First-principles data

compound, space group, system, functional, result
Ni3Si, Pm-3m, "one extra Os atom, having taken the site of one Ni, which it pushed off", r²SCAN, Os Bader charge -0.67 e; μ(Os) 0 Bohr magnetons; relaxation volume 23.7 Å³; minimum Os-Ni distance 2.47 Å; minimum Os-Si distance 2.51 Å
NiAl, Pm-3m, "vacancy-mediated Os diffusion, starting from Os on Al's site and a vacancy of Al, whose lowest pair has Os moved to Ni's site", r²SCAN, Bader charge on Os in the most stable configuration -2.93 e; μ(Os) in the lowest-energy state 0 Bohr magnetons; ground-state relaxation volume -4.7 Å³; d_min(Os-Al) in the lowest-energy configuration 2.48 Å; d_min(Os-Ni) in the lowest-energy configuration 2.53 Å
TaC, Fm-3m, "vacancy-mediated Os diffusion, on Ta's site, paired with a vacancy of Ta", r²SCAN, Bader charge on Os in the most stable configuration 0.73 e; μ(Os) in the lowest-energy state 0 Bohr magnetons; ground-state relaxation volume -3.7 Å³; d_min(Os-C) in the lowest-energy configuration 2.19 Å
ZrSi2, Cmcm, Os on Zr's site, r²SCAN, Os Bader charge -1.60 e; μ(Os) 0 Bohr magnetons; relaxation volume -4.3 Å³; minimum Os-Si distance 2.39 Å
W, Im-3m, "Os migration by the vacancy mechanism, on W's site, paired with a vacancy of W", r²SCAN, Bader charge on Os in the most stable configuration -1.08 e; μ(Os) in the lowest-energy state 0 Bohr magnetons; ground-state relaxation volume -7.0 Å³; d_min(Os-W) in the lowest-energy configuration 2.70 Å
Ta2C, P-3m1, "vacancy-mediated Os diffusion, on Ta's site, paired with a vacancy of Ta", r²SCAN, Bader charge on Os at the saddle point -1.24 e; μ(Os) at the transition state 0 Bohr magnetons; saddle-point relaxation volume -2.4 Å³; d_min(Os-Ta) at the TS 2.44 Å; d_min(Os-C) at the TS 3.14 Å